## hexagonal CaMgGe [P63/mmc, no. 194]
r²SCAN results
calculated bandgap energy: 0.00 eV

## cubic Rh3Ga [Pm-3m, no. 221]
HSEsol+SOC results
calculated bandgap energy: 0.00 eV

## YInGaAlN4 [Pm]
HSE results
average distance from Ga to its 4 nearest neighbors: 1.986 Å
average distance from In to its 4 nearest neighbors: 2.162 Å

## hexagonal MoNiCu [P-6m2, no. 187]
GGA-PBEsol results
length of lattice vector a: 4.101 Å
lattice parameter c: 2.503 Å
density: 9.939 g/cc
mean distance to the closest neighbouring atom: 2.413 Å

## rhombohedral MgTe [R-3m, no. 166], uniaxially strained by -3% along [11-20]
CAM-B3LYP results
calculated bandgap energy: 5.42 eV
measured: unstrained MgTe (phase not stated): band gap = 3.6 eV

## hexagonal MoZr3Nb2N6 [P-6m2, no. 187]
r²SCAN results
density: 7.919 g/cc
mean distance to the closest neighbouring atom: 2.217 Å
length of lattice vector a: 3.041 Å
lattice parameter c: 16.74 Å
average distance from the Mo site to its 6 nearest neighbors: 2.177 Å

## monoclinic SbAsSSe2 [C2/m, no. 12]
r2SCAN+D3(BJ) results
average distance from Sb to its 6 nearest neighbors: 2.789 Å
average distance from As to its 6 nearest neighbors: 2.719 Å

## Bi4As2TeSe3 [Cm]
MACE-MPA-0 (machine-learned potential) results
E_f: -0.21 eV per atom

## triclinic SrZrPbO5 [P-1, no. 2]
GGA-PBEsol results
electron effective mass m*: 0.39 m_e

## monoclinic ReMo2S3Se2Te [Cm, no. 8]
LDA results
calculated bandgap energy: 0.00 eV

## cubic PtPd6Cu [Fm-3m, no. 225]
GAM results
E_f: -0.05 eV per atom

## monoclinic RbHS [P21/m, no. 11], under biaxial strain of +1.5% in the (010) plane
r2SCAN+D3(BJ)-ATM results
elastic strain energy: 0.766 meV atom⁻¹
mean in-plane stress σ∥ (positive = tensile): 0.309 GPa

## tetragonal NaAgCdSiTe4 [I-4, no. 82]
r²SCAN results
lowest optical-branch frequency at the BZ center (negative for an imaginary mode): 20.99 cm⁻¹

## CsSbTe2 [R-3m]
HSE results
electron effective mass m*: 0.16 m_e

## orthorhombic HfV2Mn [Immm, no. 71]
r2SCAN+rVV10 results
cell volume per atom: 14.3 A^3/atom

## chalcopyrite CuGaTe2, uniaxially strained by +1.5% along [110]
PBEsol+D3(BJ) results
cell volume per atom: 26.0 A^3/atom

## SrYAl3Ga [R3m]
r2SCAN+D3(BJ) results
E_f: -0.44 eV per atom

## cubic MgO2, -4.5% (001) biaxial strain, out-of-plane dimension fixed
GAM results
lowest optical-branch frequency at the BZ center (negative for an imaginary mode): 219.1 cm⁻¹

## trigonal ZrSiC2 [P3m1, no. 156], at 2.5 GPa
PET-OMat-S+D3(BJ) (machine-learned potential) results
remark: without LO-TO splitting
highest-frequency Γ mode without LO–TO splitting: 796 cm⁻¹

## orthorhombic Rb2Pd3Se4 [Fmmm, no. 69]
rMS-RPBEl results
E_f: -0.73 eV per atom

## A15 V3Pt [Pm-3n], +0.8% biaxial strain in the (001) plane
MEAM (force field) results
remark: without LO-TO splitting
highest-frequency Γ mode without LO–TO splitting: 265 cm⁻¹

## rhombohedral Mg3Rh3Ge [R-3m, no. 166]
r²SCAN results
near-Fermi-level density of states (DOS, window half-width ≈ 0.2 eV): 0.170 states/eV per atom

## Ba2AuP [R3m]
TASK results
remark: doubtful
direction-averaged hole mass mh (harmonic mean): 4.573 m_e

## monoclinic Zn4AsPN6 [Cm, no. 8], under biaxial strain of +2% in the (010) plane
PBEsol+D3(BJ) results
cell volume per atom: 11.0 A^3/atom

## tetragonal Sr2HgP2 [I4/mmm, no. 139]
GGA-PBEsol results
remark: without LO-TO splitting
highest-frequency Γ mode without LO–TO splitting: 347 cm⁻¹

## rhombohedral Cs2Na2HgSb2 [R-3m, no. 166]
LDA results
C11: 24.56 GPa
C12: 10.76 GPa
C13: 13.17 GPa
C33: 43.94 GPa
C44: -3.49 GPa

## orthorhombic YHfNO2 [I212121, no. 24]
GGA-PBEsol results
cell volume per atom: 12.9 A^3/atom

## TaRh [P4/mmm]
r²SCAN results
near-Fermi-level density of states (DOS, window half-width ≈ 0.2 eV): 0.728 states/eV per atom
mean carrier speed at the Fermi energy: 6.363 10⁵ m/s
isotropically averaged Drude plasma energy: 7.464 eV
intraband plasma frequency ωp (E ∥ ab): 7.398 eV
intraband plasma energy for polarisation parallel to the c axis: 7.593 eV
orientation-averaged ρλ product: 6.330 10⁻¹⁶ Ω m²

## trigonal RbScMgBr6 [P312, no. 149]
GGA-PBEsol results
Hill shear modulus: 6.25 GPa
VRH Young's modulus: 16.38 GPa
C11: 31.02 GPa
C12: 13.09 GPa
C13: 10.16 GPa

## trigonal TiWVC3 [P3m1, no. 156]
HSE results
lowest optical-branch frequency at the BZ center (negative for an imaginary mode): 110.4 cm⁻¹

## Nb4C2SeSTe2 [Cm]
rVV10 results
cell volume per atom: 18.7 A^3/atom

## rhombohedral perovskite KNbO3
HSE results
calculated smallest valence-to-conduction band gap at the same k-point: 4.642 eV